Calculated properties

At the SOGGA level, Sb substituting for Ru in NbRu2Al in Fm-3m (1 in 16) (remark: doubtful: it includes the strain energy of another functional's geometry) shows a substitution energy of 3.8 eV.

At the SevenNet-0 (machine-learned potential) level, cadmium on the silicon site (site 2 of 2) in α-Si3N4 (on 1 of 12 sublattice sites) shows a substitution energy of 7.8 eV.

According to DFT-PBEsol, Ga substituting for Si in WMn2Si in P4/mmm (1 in 8) has a substitution energy of 1.0 eV.

At the DFT (LDA) level, Ga substituting for Zn in ZnIn3AsTe4 in P1 (1 in 4) (remark: doubtful: it includes the strain energy of another functional's geometry) shows a substitution energy of 0.7 eV.